α-cristobalite SiO₂ (101) face, 4.9 single silanols per square nanometre, after adding 0.6 HF units per square nanometre, recoil ejection of F from the surface, F recoil perpendicular to and away from the surface, site 1.62 Å below the outermost atom, 1 F–Si surface bond, cell area 1.63 nm², 0 K / r2SCAN (remark: on a coarse k-mesh that may miss the band edges) / calculated band gap of the slab (before the kick): 6.52 eV